Simulation summary

At the DFT (PBEsol) level, CaZn2PAs in P3m1 shows a V/N of 19.5 Å^3/atom.
At the DFT (PBEsol) level, a two-dimensional crystal of NiO (remark: doubtful) shows a magnetic moment per atom of 0.57 Bohr magnetons per atom.